First-principles data

RuIn3 in P42/mnm, +2% biaxial strain in the (110) plane, other dimensions held by HSE03 → computed smallest direct gap 0.844 eV
Nb2O5 in Pmmn by HSE06+BSE → electron–hole binding energy of the lowest direct excitonic state 0.959 eV, refractive index at 589 nm including excitonic effects 2.255; vs measured: Nb2O5 (B, C2/c): refractive index = 2.64 (at 632.8 nm)
Mg2Cd in C2/c, on the lattice of Mg2Rh by mBEEF → density of states within about 0.2 eV of the Fermi energy 0.277 states/eV per atom
BaCu2GeS4 in P3121, under 2 GPa by GGA-PBEsol (remark: doubtful) → mean clamped-ion dielectric constant 8.377, directionally averaged long-wavelength refractive index 2.894
CdSnZnZr in Pmmm by r2SCAN meta-GGA → E_form -0.3 eV/atom
WFe2Ni in P4/mmm by optB88-vdW → magnetization M 0.4 Bohr magnetons per atom
YAgTe2 in P-3m1 by GGA-PBEsol → lowest zone-center optical phonon frequency (negative if imaginary) 59.99 cm-1
Ga2Te5 in I4/m, +1.2% shear strain between [001] and [110] by GGA-PBEsol (remark: doubtful) → static relative permittivity 25
P5Ta3 in Cmcm, biaxial ε∥ = +3%, (010) plane by HSE06 hybrid DFT → density of states within about 0.4 eV of the Fermi energy 0.397 states/eV per atom, total energy per atom referenced to zero strain 19.13 meV/atom, average in-plane normal stress (+ tensile, − compressive) 5.258 GPa
Cr2Ir in Cmcm by r2SCAN meta-GGA → a-axis lattice constant 3.686 Å, unit-cell parameter b 11.34 Å, unit-cell parameter c 3.598 Å, density 13.08 g/cc, mean NN distance 2.546 Å, minimum distance from Cr to its nearest neighbors 2.484 Å
Cd2MgTe3 in Pm by PBEsol+D3(BJ) → E_form -0.4 eV/atom
CSi3 in Pmn21, biaxial ε∥ = -1%, (100) plane by Tersoff (force field) → cell volume per atom 14 Å³/atom
GaSb, biaxial ε∥ = +0.8%, (111) plane by optB86b-vdW → total energy per atom referenced to zero strain 1.058 meV/atom, average in-plane normal stress (+ tensile, − compressive) 0.818 GPa
CrRuTiZr in P4mm by OFR2 → density of states within about 0.2 eV of the Fermi energy 0.852 states/eV per atom, mean Fermi speed 3.432 10⁵ m/s, spin polarization near the Fermi level -65.48 %, largest local spin magnetic moment μ_spin 1.823 Bohr magnetons
Fe2MnNb3Ru6 in Immm by HSE06 hybrid DFT → magnetization M 1.2 Bohr magnetons per atom
N2TeZr2 in P63/mmc by HSE06 hybrid DFT → density of states within about 0.2 eV of the Fermi energy 0.052 states/eV per atom, Hill-averaged shear modulus GH 70.59 GPa, modulus of elasticity (Hill average) 182.4 GPa, elastic stiffness coefficient c11 241.5 GPa, elastic stiffness coefficient c12 121.8 GPa, elastic stiffness coefficient c13 87.74 GPa